Simulation summary

- Be2O(CN2) [P-4m2]: DFT (r2SCAN) magnetic moment 0.00 μB/atom
- Cu5FeSc2Ga3AlO13 [P3m1]: r²SCAN+U magnetic moment 0.00 μB/atom
- In13P11S3 [P3], (10-10) surface plane: DFT (r2SCAN) (remark: may be polar) surface energy 0.76 J/m²
- AgCuI2 [I-42d]: the RPA on a second structure type (on r²SCAN's orbitals) relative energy of the α-NaFeO2 structure type in the random-phase approximation 110 meV atom⁻¹, abs(E_RPA − E_RPA(α-NaFeO2-type)) 110 meV atom⁻¹
- W2MoO7 [Cmmm]: r²SCAN+U+rVV10 theoretical VBM–CBM gap 0.00 eV
- Sc2Mn5 [P1]: DFT (r2SCAN) ρ_calc 5.09 g/cc, E_hull (compound itself excluded from the hull) 23 meV atom⁻¹, E_coh per atom 3.56 eV/atom, DOS(EF) 0.67 per eV per atom
- Cu2SiSeS2 [Imm2]: hybrid DFT (HSE06) theoretical VBM–CBM gap 1.27 eV
- Mg3Au2Al5 [I4/mmm]: DFT (r2SCAN) volume per atom 19.0 Å³ per atom
- Ge3MoN4 [P-6m2]: DFT (r2SCAN) formation energy per atom -0.15 eV/atom
- BeTe [F-43m]: derived from diffusion Monte Carlo on cohesion (with LDA's fixed nodes) and from the RPA on formation and cohesion (on r²SCAN's orbitals) cohesive energy missed by the RPA 0.12 eV/atom
- PtSnO4(CO2) [Pmn21]: r²SCAN+rVV10 formation energy per atom -1.28 eV/atom
- NbRu3SnSb3 [R3]: r²SCAN+rVV10 volume per atom 18.1 Å³ per atom